Relaxed structures from a DFT study of interstitial B at the Σ5 (210)[001] symmetric tilt grain boundary in CsCl-type NiAl; one B atom per 0.37 nm² of boundary, pulled along its normal at 0 K with the lateral lattice held, 88-site bicrystal 5.7 Å across at its narrowest with boundaries 14 Å apart

They can include metastable forms, forms that only their symmetry keeps from distorting, and reference structures, such as a clean host or a free molecule. Many lattices were held, and may come from another functional. Learned potentials proposed many of the starting structures, and made any amorphous part.

A periodic cell (44 Al, 2 B and 44 Ni atoms), relaxed in r2SCAN with the lattice held, which leaves a compressive stress of 1.9 GPa along z:
90
Lattice="5.7241 0 0 2.862 6.3997 0 0 0 28.8312" pbc="T T T"
Al 3.649 4.214 0.879
Al 6.367 4.213 0.88
Ni 7.87 5.999 1.572
Ni 5.009 6.055 1.645
Al 0.72 1.586 1.908
Al 3.572 1.587 1.906
Ni 2.146 3.474 2.707
Ni 5.008 3.477 2.726
Al 3.574 5.404 3.414
Al 6.442 5.404 3.415
Ni 2.145 0.97 3.944
Ni 5.008 0.968 3.896
Al 3.576 2.828 4.606
Al 6.44 2.828 4.607
Ni 2.145 4.72 5.275
Ni 5.009 4.723 5.278
Al 0.712 0.261 5.864
Al 3.58 0.261 5.864
Ni 2.146 2.154 6.488
Ni 5.008 2.156 6.488
Al 3.578 4.078 7.165
Al 6.438 4.077 7.169
Ni 5.008 6.001 7.778
Ni 7.87 6.001 7.775
Al 0.714 1.528 8.407
Al 3.578 1.528 8.405
Ni 2.15 3.448 9.066
Ni 5.004 3.451 9.074
Al 3.576 5.357 9.697
Al 6.44 5.365 9.706
Ni 2.155 0.907 10.307
Ni 4.999 0.909 10.308
Al 3.576 2.812 10.989
Al 6.44 2.81 10.958
Ni 2.128 4.691 11.659
Ni 5.025 4.693 11.657
Al 0.714 0.187 12.118
Al 3.576 0.263 12.215
Ni 2.092 2.154 12.892
Ni 5.06 2.154 12.891
Al 3.577 4.092 13.603
Al 6.437 4.118 13.652
B 0.713 1.141 14.07
Ni 5.007 6.08 14.064
Ni 7.868 6.078 14.065
Al 2.215 2.188 15.296
Al 4.932 2.186 15.295
Ni 0.712 0.402 15.988
Ni 3.573 0.345 16.061
Al 5.009 4.814 16.322
Al 7.862 4.814 16.323
Ni 3.574 2.923 17.142
Ni 6.435 2.926 17.123
Al 2.14 0.996 17.831
Al 5.007 0.996 17.83
Ni 3.573 5.432 18.312
Ni 6.436 5.43 18.36
Al 2.142 3.572 19.023
Al 5.006 3.572 19.022
Ni 3.573 1.677 19.694
Ni 6.436 1.68 19.691
Al 5.001 6.139 20.28
Al 7.869 6.139 20.28
Ni 3.574 4.244 20.904
Ni 6.435 4.247 20.904
Al 2.143 2.323 21.584
Al 5.003 2.323 21.581
Ni 0.711 0.399 22.191
Ni 3.573 0.399 22.194
Al 5.003 4.872 22.821
Al 7.867 4.873 22.823
Ni 3.577 2.95 23.49
Ni 6.431 2.953 23.482
Al 2.141 1.036 24.121
Al 5.006 1.044 24.113
Ni 3.582 5.491 24.724
Ni 6.427 5.494 24.722
Al 2.142 3.591 25.373
Al 5.006 3.589 25.405
Ni 3.557 1.708 26.072
Ni 6.454 1.709 26.075
Al 7.868 6.214 26.533
Al 5.005 6.138 26.631
Ni 3.522 4.247 27.306
Ni 6.49 4.246 27.308
Al 5.005 2.309 28.018
Al 2.144 2.283 28.068
Ni 0.713 0.322 28.481
Ni 3.574 0.321 28.479
B 7.868 5.26 28.485

A periodic cell (44 Al, 2 B and 44 Ni atoms), relaxed in r2SCAN with the lattice held, which leaves a tensile stress of 5.4 GPa along z:
90
Lattice="5.7241 0 0 2.862 6.3997 0 0 0 29.6961" pbc="T T T"
Al 3.642 4.109 0.909
Al 6.377 4.109 0.91
Ni 7.872 5.903 1.607
Ni 5.01 5.949 1.71
Al 0.724 1.486 1.98
Al 3.572 1.486 1.981
Ni 2.148 3.38 2.797
Ni 5.01 3.384 2.805
Al 3.572 5.325 3.517
Al 6.448 5.325 3.517
Ni 5.011 0.896 4.003
Ni 2.147 0.892 4.062
Al 3.581 2.769 4.753
Al 6.439 2.769 4.754
Ni 2.147 4.674 5.431
Ni 5.011 4.681 5.436
Al 0.712 0.224 6.036
Al 3.583 0.224 6.037
Ni 2.148 2.126 6.688
Ni 5.01 2.133 6.698
Al 3.579 4.065 7.377
Al 6.44 4.065 7.38
Ni 5.009 5.999 8.011
Ni 7.872 6 8.007
Al 0.716 1.534 8.66
Al 3.578 1.533 8.658
Ni 2.151 3.466 9.334
Ni 5.004 3.469 9.343
Al 3.576 5.389 9.985
Al 6.442 5.393 9.989
Ni 2.153 0.938 10.609
Ni 5.001 0.942 10.612
Al 3.576 2.855 11.316
Al 6.441 2.853 11.286
Ni 2.134 4.757 11.99
Ni 5.02 4.758 11.983
Al 0.715 0.267 12.493
Al 3.577 0.333 12.575
Ni 2.09 2.244 13.3
Ni 5.064 2.243 13.297
Al 3.577 4.185 13.975
Al 6.438 4.213 14.006
B 0.713 1.221 14.489
Ni 5.02 6.177 14.494
Ni 7.857 6.175 14.493
Al 2.205 2.284 15.759
Al 4.94 2.283 15.756
Ni 0.711 0.49 16.456
Ni 3.573 0.444 16.558
Al 5.011 4.907 16.829
Al 7.859 4.907 16.828
Ni 6.435 3.013 17.645
Ni 3.573 3.009 17.653
Al 2.135 1.067 18.365
Al 5.011 1.068 18.365
Ni 3.572 5.497 18.851
Ni 6.435 5.5 18.91
Al 2.145 3.624 19.601
Al 5.002 3.624 19.601
Ni 3.573 1.713 20.285
Ni 6.436 1.718 20.279
Al 5 6.169 20.885
Al 7.871 6.169 20.884
Ni 3.574 4.259 21.546
Ni 6.435 4.267 21.535
Al 2.143 2.328 22.229
Al 5.005 2.327 22.225
Ni 0.712 0.393 22.856
Ni 3.575 0.394 22.859
Al 5.006 4.859 23.506
Al 7.867 4.858 23.508
Ni 3.579 2.924 24.19
Ni 6.432 2.926 24.184
Al 2.142 1 24.837
Al 5.007 1.004 24.834
Ni 3.582 5.451 25.459
Ni 6.43 5.454 25.458
Al 2.143 3.539 26.134
Al 5.007 3.537 26.165
Ni 3.563 1.634 26.832
Ni 6.45 1.635 26.838
Al 7.869 6.125 27.341
Al 5.007 6.059 27.423
Ni 3.52 4.149 28.145
Ni 6.494 4.149 28.147
Al 5.006 2.207 28.823
Al 2.145 2.179 28.855
Ni 0.727 0.217 29.342
Ni 3.563 0.215 29.342
B 7.87 5.172 29.337

A periodic cell (44 Al, 2 B and 44 Ni atoms), relaxed in r2SCAN with the lattice held, which leaves a tensile stress of 10.7 GPa along z:
90
Lattice="5.7241 0 0 2.862 6.3997 0 0 0 30.561" pbc="T T T"
Al 3.636 3.975 0.938
Al 6.386 3.975 0.939
Ni 7.874 5.775 1.648
Ni 5.01 5.812 1.776
Al 0.727 1.354 2.063
Al 3.571 1.353 2.067
Ni 2.149 3.255 2.877
Ni 5.011 3.259 2.88
Al 3.572 5.216 3.619
Al 6.45 5.218 3.618
Ni 5.012 0.796 4.113
Ni 2.147 0.789 4.179
Al 3.584 2.689 4.9
Al 6.437 2.689 4.901
Ni 2.147 4.617 5.584
Ni 5.011 4.623 5.596
Al 0.711 0.179 6.212
Al 3.584 0.179 6.212
Ni 2.147 2.098 6.898
Ni 5.01 2.112 6.922
Al 3.576 4.053 7.587
Al 6.442 4.054 7.592
Ni 5.008 5.999 8.247
Ni 7.872 6.003 8.245
Al 0.718 1.542 8.915
Al 3.576 1.54 8.911
Ni 2.151 3.482 9.603
Ni 5.004 3.482 9.602
Al 3.576 5.42 10.266
Al 6.44 5.421 10.267
Ni 2.152 0.972 10.91
Ni 5.002 0.973 10.908
Al 3.576 2.908 11.642
Al 6.438 2.908 11.613
Ni 5.013 4.84 12.292
Ni 7.863 4.84 12.299
Al 0.714 0.366 12.87
Al 3.576 0.424 12.941
Ni 2.085 2.361 13.708
Ni 5.066 2.36 13.707
Al 3.577 4.31 14.338
Al 6.437 4.344 14.344
B 0.712 1.337 14.908
Ni 5.029 6.309 14.934
Ni 7.847 6.307 14.931
Al 2.197 2.42 16.219
Al 4.948 2.42 16.218
Ni 0.709 0.62 16.928
Ni 3.573 0.584 17.056
Al 5.012 5.043 17.347
Al 7.857 5.041 17.344
Ni 3.573 3.136 18.16
Ni 6.434 3.14 18.158
Al 2.134 1.178 18.899
Al 5.012 1.179 18.899
Ni 3.571 5.6 19.393
Ni 6.436 5.606 19.459
Al 2.147 3.706 20.181
Al 4.999 3.706 20.181
Ni 3.572 1.773 20.877
Ni 6.436 1.778 20.865
Al 4.999 6.216 21.493
Al 7.873 6.216 21.492
Ni 3.574 4.284 22.202
Ni 6.436 4.298 22.178
Al 2.141 2.342 22.872
Al 5.008 2.342 22.868
Ni 0.711 0.393 23.526
Ni 3.576 0.397 23.528
Al 5.008 4.856 24.192
Al 7.866 4.854 24.195
Ni 3.58 2.914 24.882
Ni 6.432 2.914 24.883
Al 2.144 0.975 25.548
Al 5.007 0.976 25.547
Ni 3.582 5.423 26.189
Ni 6.432 5.424 26.19
Al 2.145 3.488 26.894
Al 5.008 3.488 26.923
Ni 0.72 1.556 27.579
Ni 3.57 1.555 27.573
Al 5.008 5.972 28.221
Al 7.87 6.029 28.151
Ni 3.518 4.035 28.988
Ni 6.498 4.035 28.988
Al 2.147 2.051 29.625
Al 5.007 2.086 29.619
Ni 0.736 0.089 30.211
Ni 3.555 0.086 30.215
B 7.871 5.059 30.189

A periodic cell (44 Al, 2 B and 44 Ni atoms), relaxed in r2SCAN with the lattice held, which leaves a tensile stress of 15.2 GPa along z:
90
Lattice="5.7241 0 0 2.862 6.3997 0 0 0 31.426" pbc="T T T"
Al 3.633 3.878 0.968
Al 6.391 3.878 0.969
Ni 7.874 5.683 1.687
Ni 5.011 5.715 1.84
Al 0.726 1.255 2.17
Al 3.573 1.253 2.176
Ni 2.149 3.171 2.956
Ni 5.011 3.172 2.957
Al 3.571 5.142 3.719
Al 6.45 5.143 3.718
Ni 5.012 0.724 4.25
Ni 2.147 0.715 4.311
Al 3.584 2.639 5.044
Al 6.437 2.639 5.045
Ni 2.147 4.585 5.733
Ni 5.011 4.587 5.753
Al 0.711 0.155 6.393
Al 3.584 0.156 6.394
Ni 2.146 2.093 7.102
Ni 5.009 2.109 7.133
Al 3.573 4.059 7.798
Al 6.443 4.06 7.803
Ni 5.007 6.014 8.483
Ni 7.871 6.02 8.483
Al 0.718 1.566 9.167
Al 3.573 1.564 9.162
Ni 2.15 3.513 9.87
Ni 5.003 3.509 9.862
Al 3.576 5.464 10.542
Al 6.438 5.463 10.543
Ni 2.15 1.022 11.211
Ni 5.001 1.022 11.206
Al 6.436 2.972 11.94
Al 3.576 2.97 11.967
Ni 5.007 4.927 12.597
Ni 7.866 4.925 12.602
Al 0.712 0.463 13.242
Al 3.575 0.516 13.305
Ni 2.08 2.462 14.112
Ni 5.069 2.463 14.116
Al 3.576 4.416 14.692
Al 6.437 4.46 14.676
B 0.713 1.438 15.326
Ni 2.169 0.018 15.358
Ni 4.983 0.015 15.354
Al 2.196 2.519 16.682
Al 4.953 2.519 16.682
Ni 0.711 0.714 17.4
Ni 3.575 0.681 17.553
Al 5.013 5.143 17.889
Al 7.86 5.142 17.883
Ni 3.575 3.225 18.67
Ni 6.437 3.226 18.67
Al 2.136 1.254 19.432
Al 5.014 1.255 19.432
Ni 3.574 5.672 19.963
Ni 6.439 5.682 20.024
Al 2.149 3.758 20.758
Al 5.002 3.757 20.758
Ni 6.439 1.811 21.447
Ni 3.575 1.81 21.466
Al 5.003 6.241 22.108
Al 7.875 6.241 22.107
Ni 3.577 4.287 22.847
Ni 6.44 4.303 22.815
Al 2.143 2.336 23.517
Al 5.013 2.337 23.512
Ni 0.715 0.376 24.197
Ni 3.58 0.382 24.198
Al 5.013 4.832 24.876
Al 7.868 4.83 24.881
Ni 3.584 2.886 25.576
Ni 6.437 2.883 25.584
Al 2.148 0.933 26.256
Al 5.011 0.932 26.256
Ni 3.585 5.374 26.92
Ni 6.437 5.374 26.924
Al 2.15 3.424 27.654
Al 5.011 3.426 27.68
Ni 0.72 1.471 28.315
Ni 3.579 1.469 28.31
Al 5.011 5.88 29.018
Al 7.874 5.933 28.955
Ni 3.517 3.934 29.829
Ni 6.506 3.934 29.826
Al 2.15 1.937 30.388
Al 5.01 1.98 30.406
B 7.873 4.959 31.039
Ni 3.603 6.381 31.067
Ni 6.418 6.379 31.071

A periodic cell (44 Al, 2 B and 44 Ni atoms), relaxed in r2SCAN with the lattice held, which leaves a tensile stress of 18.6 GPa along z:
90
Lattice="5.7241 0 0 2.862 6.3997 0 0 0 32.2909" pbc="T T T"
Al 3.635 3.852 1.014
Al 6.396 3.852 1.014
Ni 7.878 5.669 1.719
Ni 5.016 5.702 1.906
Al 0.725 1.222 2.346
Al 3.583 1.221 2.352
Ni 2.154 3.16 3.045
Ni 5.016 3.155 3.041
Al 3.576 5.132 3.824
Al 6.456 5.132 3.824
Ni 2.153 0.694 4.48
Ni 5.017 0.71 4.455
Al 3.586 2.651 5.193
Al 6.445 2.65 5.193
Ni 2.152 4.609 5.89
Ni 5.016 4.604 5.917
Al 0.719 0.182 6.593
Al 3.586 0.182 6.594
Ni 2.152 2.142 7.302
Ni 5.015 2.153 7.329
Al 3.579 4.109 8.012
Al 6.449 4.109 8.017
Ni 5.012 6.07 8.724
Ni 7.876 6.076 8.722
Al 3.578 1.631 9.404
Al 6.447 1.633 9.408
Ni 2.153 3.583 10.136
Ni 5.009 3.577 10.122
Al 3.581 5.544 10.81
Al 6.441 5.544 10.813
Ni 2.152 1.115 11.493
Ni 5.008 1.115 11.488
Al 3.58 3.068 12.278
Al 6.44 3.07 12.26
Ni 5.007 5.043 12.89
Ni 7.874 5.041 12.888
Al 0.715 0.586 13.589
Al 3.579 0.636 13.643
Ni 2.083 2.577 14.518
Ni 5.074 2.578 14.521
Al 3.578 4.538 15.031
Al 6.44 4.586 14.982
Ni 2.173 0.135 15.728
Ni 4.982 0.134 15.726
B 0.716 1.545 15.723
Al 2.196 2.546 17.16
Al 4.957 2.546 17.16
Ni 0.714 0.729 17.865
Ni 3.576 0.696 18.051
Al 5.01 5.177 18.495
Al 7.867 5.176 18.492
Ni 3.577 3.243 19.186
Ni 6.439 3.238 19.191
Al 2.137 1.267 19.969
Al 5.017 1.267 19.969
Ni 3.576 5.688 20.599
Ni 6.439 5.705 20.625
Al 2.147 3.749 21.338
Al 5.006 3.748 21.338
Ni 6.44 1.79 22.034
Ni 3.576 1.795 22.062
Al 5.006 6.217 22.739
Al 7.873 6.217 22.738
Ni 6.44 4.258 23.447
Ni 3.577 4.246 23.474
Al 2.143 2.289 24.161
Al 5.013 2.29 24.157
Ni 0.715 0.322 24.867
Ni 3.58 0.329 24.868
Al 5.014 4.768 25.549
Al 2.144 4.766 25.553
Ni 3.582 2.821 26.266
Ni 6.438 2.816 26.28
Al 2.15 0.855 26.958
Al 5.01 0.854 26.955
Ni 3.584 5.284 27.632
Ni 6.439 5.284 27.638
Al 2.151 3.329 28.405
Al 5.011 3.331 28.423
Ni 0.717 1.358 29.033
Ni 3.585 1.355 29.035
Al 7.876 5.812 29.734
Al 5.012 5.763 29.788
Ni 3.518 3.82 30.666
Ni 6.509 3.821 30.662
Al 2.151 1.812 31.127
Al 5.014 1.86 31.176
B 7.876 4.853 31.868
Ni 3.61 6.264 31.872
Ni 6.418 6.263 31.873

A periodic cell (44 Al, 2 B and 44 Ni atoms), relaxed in r2SCAN with the lattice held, which leaves a tensile stress of 14.6 GPa along z:
90
Lattice="5.7241 0 0 2.862 6.3997 0 0 0 32.7234" pbc="T T T"
Al 3.538 4.415 1.275
Al 6.489 4.414 1.272
Ni 5.013 6.251 2.014
Ni 7.876 6.296 2.129
Al 3.569 1.779 2.704
Al 6.457 1.78 2.704
Ni 5.014 3.711 3.174
Ni 2.15 3.723 3.287
Al 3.594 5.68 4.037
Al 6.431 5.68 4.035
Ni 5.011 1.243 4.748
Ni 2.151 1.245 4.757
Al 3.587 3.207 5.382
Al 6.436 3.206 5.381
Ni 7.871 5.145 6.096
Ni 5.013 5.159 6.112
Al 0.716 0.705 6.783
Al 3.582 0.706 6.787
Ni 2.147 2.661 7.463
Ni 5.011 2.664 7.451
Al 3.578 4.598 8.148
Al 6.442 4.6 8.155
Ni 2.144 0.148 8.832
Ni 5.013 0.145 8.83
Al 3.58 2.096 9.504
Al 6.439 2.099 9.51
Ni 2.153 4.037 10.209
Ni 5.004 4.036 10.207
Al 3.578 5.99 10.884
Al 6.441 5.99 10.876
Ni 2.154 1.546 11.544
Ni 5.002 1.548 11.554
Al 3.577 3.489 12.294
Al 6.441 3.486 12.273
Ni 5.024 5.445 12.914
Ni 7.856 5.445 12.912
Al 0.717 0.983 13.564
Al 3.578 1.034 13.646
Ni 2.074 2.975 14.406
Ni 5.081 2.972 14.399
Al 3.577 4.933 14.953
Al 6.44 4.948 15.038
Ni 2.114 0.518 15.623
Ni 5.042 0.522 15.624
B 6.44 2.043 15.669
Al 2.106 1.983 17.632
Al 5.057 1.983 17.635
Ni 3.582 0.147 18.373
Ni 0.719 0.1 18.487
Al 2.137 4.618 19.063
Al 5.026 4.618 19.063
Ni 3.581 2.686 19.534
Ni 6.444 2.675 19.646
Al 2.163 0.718 20.394
Al 5.001 0.718 20.396
Ni 3.583 5.155 21.107
Ni 6.443 5.152 21.116
Al 2.158 3.192 21.741
Al 5.008 3.191 21.741
Ni 3.582 1.239 22.47
Ni 0.723 1.253 22.456
Al 5.013 5.692 23.146
Al 7.878 5.693 23.142
Ni 3.583 3.734 23.811
Ni 6.447 3.736 23.823
Al 2.153 1.798 24.515
Al 5.016 1.799 24.507
Ni 6.45 6.25 25.193
Ni 3.582 6.253 25.19
Al 2.156 4.298 25.87
Al 5.015 4.302 25.864
Ni 3.591 2.36 26.567
Ni 6.442 2.361 26.567
Al 2.154 0.407 27.236
Al 5.017 0.407 27.244
Ni 3.593 4.848 27.914
Ni 6.441 4.851 27.905
Al 2.153 2.91 28.634
Al 5.018 2.907 28.654
Ni 0.739 0.952 29.273
Ni 3.571 0.951 29.274
Al 7.878 5.413 29.924
Al 5.017 5.363 30.006
Ni 3.514 3.423 30.76
Ni 6.521 3.421 30.767
Al 5.018 1.463 31.314
Al 2.155 1.448 31.399
B 2.154 4.353 32.03
Ni 3.554 5.874 31.985
Ni 6.48 5.877 31.984

A periodic cell (44 Al, 2 B and 44 Ni atoms), relaxed in r2SCAN with the lattice held, which leaves a tensile stress of 19.1 GPa along z:
90
Lattice="5.7241 0 0 2.862 6.3997 0 0 0 32.5071" pbc="T T T"
Al 3.631 3.88 1.032
Al 6.395 3.881 1.032
Ni 7.875 5.704 1.732
Ni 5.012 5.737 1.922
Al 0.718 1.247 2.413
Al 3.582 1.245 2.416
Ni 2.15 3.191 3.071
Ni 5.011 3.186 3.059
Al 3.571 5.161 3.853
Al 6.451 5.161 3.853
Ni 2.148 0.717 4.531
Ni 5.011 0.737 4.526
Al 3.58 2.686 5.231
Al 6.441 2.686 5.232
Ni 2.146 4.645 5.932
Ni 5.01 4.639 5.964
Al 0.715 0.219 6.648
Al 3.579 0.219 6.649
Ni 2.146 2.185 7.353
Ni 5.009 2.194 7.373
Al 3.573 4.149 8.067
Al 6.443 4.15 8.072
Ni 5.007 6.112 8.78
Ni 7.87 6.118 8.781
Al 3.572 1.675 9.462
Al 6.442 1.677 9.465
Ni 2.147 3.627 10.2
Ni 5.004 3.622 10.185
Al 3.577 5.59 10.873
Al 6.436 5.59 10.877
Ni 2.146 1.164 11.558
Ni 5.003 1.163 11.552
Al 6.436 3.117 12.334
Al 3.576 3.114 12.35
Ni 5.002 5.093 12.955
Ni 7.871 5.09 12.95
Al 0.711 0.637 13.664
Al 3.575 0.685 13.715
Ni 2.081 2.622 14.614
Ni 5.067 2.623 14.618
Al 6.437 4.632 15.049
Al 3.574 4.587 15.102
Ni 2.171 0.18 15.799
Ni 4.978 0.179 15.798
B 0.713 1.587 15.807
Al 2.195 2.52 17.286
Al 4.959 2.521 17.286
Ni 0.715 0.697 17.986
Ni 3.577 0.664 18.176
Al 5.008 5.155 18.67
Al 7.872 5.154 18.667
Ni 3.578 3.215 19.312
Ni 6.441 3.21 19.325
Al 2.138 1.24 20.107
Al 5.019 1.24 20.107
Ni 3.579 5.664 20.78
Ni 6.441 5.684 20.784
Al 2.15 3.717 21.486
Al 5.011 3.716 21.486
Ni 3.58 1.763 22.217
Ni 6.444 1.758 22.186
Al 5.011 6.183 22.903
Al 7.875 6.184 22.901
Ni 3.581 4.209 23.626
Ni 6.445 4.218 23.607
Al 2.147 2.253 24.325
Al 5.017 2.254 24.32
Ni 0.72 0.285 25.034
Ni 3.584 0.292 25.034
Al 2.149 4.727 25.719
Al 5.018 4.729 25.715
Ni 3.588 2.782 26.438
Ni 6.443 2.777 26.452
Al 2.154 0.814 27.129
Al 5.014 0.814 27.126
Ni 3.587 5.241 27.805
Ni 6.444 5.241 27.811
Al 2.155 3.287 28.588
Al 5.015 3.289 28.602
Ni 0.719 1.314 29.204
Ni 3.588 1.311 29.209
Al 7.879 5.766 29.917
Al 5.015 5.719 29.969
Ni 3.523 3.78 30.87
Ni 6.509 3.781 30.867
Al 2.153 1.771 31.303
Al 5.017 1.816 31.357
B 7.877 4.816 32.061
Ni 3.612 6.223 32.051
Ni 6.419 6.224 32.052

A periodic cell (44 Al, 2 B and 44 Ni atoms), relaxed in PBEsol with the lattice held, which leaves a compressive stress of 1.8 GPa along z:
90
Lattice="5.7258 0 0 2.8629 6.4016 0 0 0 28.8398" pbc="T T T"
Al 3.655 4.226 0.875
Al 6.367 4.224 0.876
Ni 7.873 6.006 1.569
Ni 5.012 6.067 1.644
Al 0.72 1.593 1.906
Al 3.575 1.594 1.904
Ni 2.148 3.481 2.704
Ni 5.01 3.484 2.724
Al 3.576 5.412 3.414
Al 6.446 5.412 3.415
Ni 2.147 0.976 3.94
Ni 5.01 0.976 3.891
Al 3.577 2.833 4.604
Al 6.443 2.834 4.604
Ni 2.147 4.723 5.276
Ni 5.011 4.727 5.279
Al 0.713 0.266 5.862
Al 3.582 0.266 5.862
Ni 2.147 2.159 6.486
Ni 5.01 2.163 6.487
Al 3.579 4.083 7.166
Al 6.441 4.083 7.17
Ni 5.01 6.008 7.777
Ni 7.873 6.009 7.774
Al 0.715 1.532 8.407
Al 3.58 1.534 8.404
Ni 2.152 3.453 9.069
Ni 5.006 3.455 9.077
Al 3.578 5.363 9.696
Al 6.442 5.372 9.706
Ni 2.158 0.912 10.307
Ni 4.999 0.915 10.309
Al 3.577 2.817 10.993
Al 6.443 2.813 10.959
Ni 2.126 4.698 11.657
Ni 5.03 4.698 11.655
Al 0.715 0.187 12.116
Al 3.578 0.272 12.226
Ni 2.088 2.158 12.897
Ni 5.068 2.158 12.895
Al 3.579 4.092 13.595
Al 6.44 4.122 13.645
B 0.715 1.136 14.07
Ni 5.008 6.077 14.07
Ni 7.873 6.075 14.072
Al 2.22 2.181 15.296
Al 4.932 2.18 15.295
Ni 0.713 0.399 15.989
Ni 3.575 0.338 16.063
Al 5.011 4.812 16.324
Al 7.866 4.812 16.325
Ni 3.576 2.922 17.144
Ni 6.439 2.924 17.123
Al 2.141 0.993 17.835
Al 5.011 0.993 17.834
Ni 3.576 5.43 18.311
Ni 6.44 5.429 18.36
Al 2.143 3.572 19.024
Al 5.009 3.572 19.024
Ni 3.575 1.679 19.699
Ni 6.44 1.681 19.696
Al 5.005 6.139 20.282
Al 7.874 6.139 20.281
Ni 3.576 4.242 20.907
Ni 6.439 4.246 20.906
Al 2.146 2.323 21.59
Al 5.007 2.322 21.586
Ni 0.714 0.397 22.194
Ni 3.576 0.397 22.196
Al 5.007 4.872 22.824
Al 7.872 4.873 22.827
Ni 3.581 2.95 23.497
Ni 6.435 2.953 23.489
Al 2.144 1.034 24.126
Al 5.009 1.042 24.116
Ni 3.587 5.491 24.729
Ni 6.429 5.493 24.727
Al 2.144 3.592 25.379
Al 5.009 3.589 25.412
Ni 3.557 1.707 26.074
Ni 6.46 1.708 26.077
Al 7.871 6.219 26.536
Al 5.009 6.134 26.646
Ni 3.519 4.248 27.315
Ni 6.498 4.247 27.317
Al 5.008 2.313 28.015
Al 2.146 2.284 28.065
Ni 0.714 0.329 28.492
Ni 3.577 0.329 28.49
B 7.872 5.269 28.49

A periodic cell (44 Al, 2 B and 44 Ni atoms), relaxed in PBEsol with the lattice held, which leaves a tensile stress of 5.1 GPa along z:
90
Lattice="5.7258 0 0 2.8629 6.4016 0 0 0 29.705" pbc="T T T"
Al 3.642 4.12 0.905
Al 6.372 4.119 0.907
Ni 7.871 5.91 1.605
Ni 5.007 5.96 1.711
Al 0.72 1.492 1.976
Al 3.569 1.491 1.977
Ni 2.145 3.385 2.792
Ni 5.007 3.389 2.801
Al 3.568 5.332 3.517
Al 6.446 5.332 3.517
Ni 5.008 0.904 3.995
Ni 2.144 0.898 4.057
Al 3.578 2.774 4.751
Al 6.436 2.775 4.751
Ni 2.143 4.68 5.434
Ni 5.008 4.686 5.438
Al 0.707 0.232 6.034
Al 3.58 0.232 6.034
Ni 2.144 2.135 6.689
Ni 5.006 2.144 6.7
Al 3.575 4.075 7.378
Al 6.437 4.075 7.382
Ni 5.005 6.011 8.01
Ni 7.87 6.012 8.006
Al 0.712 1.543 8.66
Al 3.574 1.542 8.657
Ni 2.148 3.473 9.336
Ni 5.001 3.477 9.344
Al 3.572 5.399 9.984
Al 6.439 5.403 9.988
Ni 2.151 0.948 10.609
Ni 4.997 0.951 10.61
Al 3.572 2.866 11.32
Al 6.438 2.864 11.289
Ni 5.018 4.772 11.979
Ni 7.854 4.771 11.986
Al 0.71 0.277 12.492
Al 3.573 0.351 12.584
Ni 2.082 2.258 13.308
Ni 5.064 2.257 13.306
Al 3.574 4.201 13.97
Al 6.435 4.229 13.999
B 0.709 1.227 14.489
Ni 5.02 6.191 14.503
Ni 7.851 6.19 14.503
Al 2.204 2.29 15.759
Al 4.935 2.288 15.757
Ni 0.707 0.499 16.457
Ni 3.569 0.449 16.564
Al 5.008 4.917 16.829
Al 7.858 4.917 16.829
Ni 6.432 3.024 17.645
Ni 3.571 3.019 17.654
Al 2.131 1.077 18.37
Al 5.009 1.077 18.37
Ni 3.569 5.505 18.847
Ni 6.434 5.511 18.909
Al 2.141 3.634 19.604
Al 5 3.635 19.603
Ni 3.57 1.722 20.291
Ni 6.434 1.729 20.286
Al 4.997 6.176 20.887
Al 7.87 6.176 20.886
Ni 6.434 4.273 21.541
Ni 3.571 4.264 21.553
Al 2.14 2.333 22.235
Al 5.003 2.333 22.231
Ni 0.708 0.396 22.859
Ni 3.572 0.397 22.863
Al 5.003 4.865 23.51
Al 7.866 4.865 23.513
Ni 3.577 2.932 24.197
Ni 6.429 2.934 24.19
Al 2.139 1.005 24.841
Al 5.004 1.009 24.836
Ni 3.58 5.458 25.462
Ni 6.426 5.46 25.462
Al 2.14 3.545 26.141
Al 5.005 3.542 26.173
Ni 3.559 1.637 26.832
Ni 6.449 1.638 26.838
Al 7.867 6.132 27.344
Al 5.004 6.058 27.436
Ni 3.513 4.151 28.158
Ni 6.495 4.151 28.16
Al 5.003 2.208 28.823
Al 2.142 2.179 28.852
B 7.868 5.181 29.342
Ni 0.726 0.219 29.356
Ni 3.557 0.218 29.356
